DFT results

tetragonal YBiO2I2 (P4mm, No. 99), two-dimensional (2D) nanosheet, 3-layer-thick film
functional: r²SCAN+rVV10
calculated band gap: 1.58 eV

monoclinic TiSn2PtSe8 (P2/m, No. 10), neutral Pt on the Se site (PtSe) (next to 2 Sn and 1 Ti), 24-atom supercell, elemental reference states
functional: HSE06 hybrid DFT
remark: doubtful: it includes the strain energy of another functional's geometry
formation energy: 0.74 eV

monoclinic BiSb3Se4Te2 (Cm, No. 8), two-dimensional (2D) nanosheet, 2-layer-thick film
functional: r²SCAN+D3(BJ)
cleavage energy: 0.31 J/m²

Cs2GeBr6 (Fm-3m), (110) surface, 11.3 Å film
functional: HSE06 hybrid DFT
mean distance to the nearest neighbour: 2.770 Å
distance between the film's outermost nuclei: 11.18 Å
shortest distance between two atoms: 2.451 Å